| Crystal | Space group | System | Functional | Result |
|---|---|---|---|---|
| SnSi4C5 | P3m1 | +1% biaxial strain in the (11-20) plane | DFT-PBE | frequency of the lowest Γ-point optical mode (negative values denote imaginary frequencies) 102.0 1/cm |
| L10 NiFe | P4/mmm | at 5 GPa | EAM (force field) | frequency of the lowest Γ-point optical mode (negative values denote imaginary frequencies) 394.5 1/cm |
| lead hafnium zirconium oxide Pb2HfZrO6 | I4/m | - | MACE-MPA-0 (machine-learned potential) | frequency of the lowest Γ-point optical mode (negative values denote imaginary frequencies) -77.95 1/cm |
| MgZnO2 | R-3m | -1.5% uniaxial strain along [0001] | DFT-PBEsol | frequency of the lowest Γ-point optical mode (negative values denote imaginary frequencies) 170.9 1/cm; one-third of the trace of the high-frequency dielectric tensor 4.017 |
| In2TeSe | R3m | - | PBE+D3(BJ) | frequency of the lowest Γ-point optical mode (negative values denote imaginary frequencies) 35.72 1/cm |
| SnGe | P63mc | - | GFN1-xTB (tight binding) | frequency of the lowest Γ-point optical mode (negative values denote imaginary frequencies) 27.99 1/cm |
| InGaPAs | P3m1 | +2.25% uniaxial strain along [0001] | PET-OMAD-S (machine-learned potential) | frequency of the lowest Γ-point optical mode (negative values denote imaginary frequencies) 52.28 1/cm |
| hexagonal nickel(II) selenide | - | at 5 GPa | DFT-PBEsol | frequency of the lowest Γ-point optical mode (negative values denote imaginary frequencies) 110.2 1/cm |